DFT results

[DFT-PBEsol] In1 Ni1 Sb1 (space group #216): volume per atom = 20 Å^3/atom
[hybrid DFT (HSE06)] Al5As2Sb3 (space group I-4m2), on the lattice of Ga5As2Sb3: calculated bandgap energy = 1.7 eV
[DFT-PBEsol] NaAgLiSb (space group P63mc), -0.5% biaxial strain in the (0001) plane: volume per atom = 21 Å^3/atom
[DFT-PBEsol] ordered GaSb0.2As0.8 (space group #82): calculated direct band gap = 0.289 eV
[BEEF-vdW] Cr5Pb (space group Cmmm) (remark: doubtful): formation energy per atom = 0.5 eV/atom
[MACE-MPA-0+D3(BJ) (machine-learned potential)] monoclinic wolframite scandium niobate, -2% uniaxial strain along [001]: volume per atom = 12 Å^3/atom
[hybrid DFT (HSE06)] Ge1 N4 Sc2 Zn1 (space group #82): volume per atom = 13 Å^3/atom
[hybrid DFT (HSE06)] LuO2 (space group P-1), on the lattice of LaO2 (remark: doubtful: a control may not isolate what it is meant to, or may not be quite as described): density of states within about 0.2 eV of the Fermi energy = 0.156 states/eV per atom
[SevenNet-l3i5 (machine-learned potential)] As1 Ca2 Ir3 (space group #166): bulk modulus B0 = 113 GPa
[HSE06+BSE] calcium stannate (CaSnO3) (space group #148), -3% uniaxial strain along [11-20], other dimensions held: refractive index n at 589 nm with electron-hole interaction = 1.994
[DFT (r2SCAN)] ordered InP0.4As0.4Sb0.2 (space group #119): volume per atom = 29 Å^3/atom
[DFT-PBEsol] TaPdS2 (space group P-6m2): directionally averaged resistivity–mean free path product = 17.63 10⁻¹⁶ Ω m², in-plane ρλ product = 16.94 10⁻¹⁶ Ω m², ρλ figure of merit for c-axis transport = 19.20 10⁻¹⁶ Ω m², Poisson's ratio (Voigt–Reuss–Hill average) = 0.324, longitudinal wave velocity of the polycrystalline aggregate = 4.816 km s⁻¹, aggregate shear-wave velocity VS = 2.460 km s⁻¹